Simulation summary

Ag2CuW in P4/mmm, No. 123 | r²SCAN | density of states within about 0.2 eV of the Fermi energy: 0.560 states/eV per atom
C3Nb3Ta in R3m, No. 160 | MS0 | density of states within about 0.2 eV of the Fermi energy: 0.319 states/eV per atom